Computed values

We ran DFT (PBEsol) on Sr4ZnCdAs4 in No. 8 (keeping the Ca4ZnCdAs4 lattice) (remark: without LO-TO splitting) and found that its top optical phonon is 235 cm⁻¹.
When Cr5S4 in No. 87 is calculated with DFT (PBEsol) (remark: not the ground state), the energy of formation is -0.59 eV per atom.
We ran DFT (PBEsol) on Al4BP5 in No. 160 (remark: doubtful) and found that its mean electron mass is 0.22 electron masses.
We ran DD-r²SCANH on rocksaline MgMoN2 (+1% uniaxial strain parallel to [0001]) and found that its calculated smallest direct gap is 2.292 eV.
When HfPtZnCu in No. 119 is calculated with PET-MAD-S 1.6 (machine-learned potential), the lowest optical phonon at the zone centre (negative if imaginary) is 122.9 cm⁻¹.
When AgTeF6 in Fm-3m (+2.4% biaxial strain in the (111) plane, other dimensions held) is calculated with HSE06 hybrid DFT, the calculated band gap is 0.00 eV.
When B3 beryllium sulfide (-2% uniaxial strain parallel to [001]) is calculated with r2SCAN meta-GGA, the lowest optical phonon at the zone centre (negative if imaginary) is 561.6 cm⁻¹.
We ran SevenNet-l3i5 (machine-learned potential) on Ta7Cr in No. 65 and found that its bulk modulus is 195 GPa.
We ran SevenNet-l3i5 (machine-learned potential) on Ga5In2As4Sb3 in No. 160 and found that its volume is 28.0 Å³ per atom.
We ran HSE06 hybrid DFT on Ga3AlN2P2 in Cm (+0.75% uniaxial strain along [010]) and found that its volume is 15.3 Å³ per atom.
When Ta2GeB in No. 194 is calculated with HSE06 hybrid DFT (remark: without LO-TO splitting), the top optical phonon is 674 cm⁻¹.
When Rb2Ag2TiSe4 in No. 21 is calculated with r2SCAN meta-GGA, the static permittivity is 9.5.